## dolomite-type BaB2SnO6, under biaxial strain of -1.5% in the (0001) plane, other dimensions fixed
r2SCAN results
lowest zone-centre optic mode frequency (negative when imaginary): 97.01 1/cm
mean electronic dielectric constant ε∞: 3.054
orientationally averaged refractive index in the long-wavelength limit: 1.748
birefringence n∥ − n⊥ relative to the optic axis: -0.089

## monoclinic CdHgZn2Se4 (Cm, no. 8)
r2SCAN results
lowest zone-centre optic mode frequency (negative when imaginary): 23.49 1/cm

## hexagonal Ir2Si (P-62m, no. 189)
r2SCAN results
lowest zone-centre optic mode frequency (negative when imaginary): -66.54 1/cm

## rhombohedral CIN (R3m, no. 160), P = 1 GPa
LDA results
lowest zone-centre optic mode frequency (negative when imaginary): 171.0 1/cm